Computed values

With DFT (PBEsol), we obtain for a free-standing 2D crystal of Ge2 S1 Se1 (under an in-plane biaxial strain of +2.4%) a strain energy E_s of 8.214 meV per atom and an average in-plane stress σ_2D (+ tensile, − compressive) of 1.384 N/m.

Calculations on As2 Mg1 Sn1 [R3m, rhombohedral] (-1.5% axial strain in the [0001] direction) with DFT (PBEsol) yield a strain energy E_s of 1.064 meV per atom and a longitudinal stress in uniaxial tension (+) or compression (−) of -0.819 GPa.